Within DFT-HSE06, an O vacancy with added NH near the interface of amorphous ZrO2 on amorphous Al2O3 (0.1 angstroms inside the Al2O3 (amorphous) from interface 1) (remark: one site in one model; shallow levels aren't counted) is found to have a thermodynamically stable charge state with EF at the valence band maximum of amorphous ZrO2 of 2 e and a stable charge q with the Fermi energy at the amorphous ZrO2 conduction-band edge of 0.00 e.

Within DFT-r2SCAN, near-interfacial V_O in an amorphous ZrO2/SiO2 bilayer, both layers amorphous (layer: amorphous SiO2, distance from interface 2: 5.6 Å, bonded atoms: 2 Si) (remark: one site in one model; shallow levels aren't counted; includes a wider rearrangement of the stack) is found to have a thermodynamically stable charge state with EF at the valence band maximum of amorphous ZrO2 of 2 e and a stable charge q with the Fermi energy at the amorphous ZrO2 conduction-band edge of 0.00 e.